crystal, symmetry, case, method, result
ZnGa2O4, I41/amd, "Mn substituting for Zn, 1 in 4", PBEsol, lattice constant a 5.922 Å; lattice constant c 8.375 Å; mean distance from the doped site to its 4 nearest neighbours 2.009 Å; change in volume per atom 0.825 %
HfS2SeTeZr, Pm, -, PBE+D3(BJ), lattice constant a 6.422 Å; lattice constant b 3.712 Å; lattice constant c 12.46 Å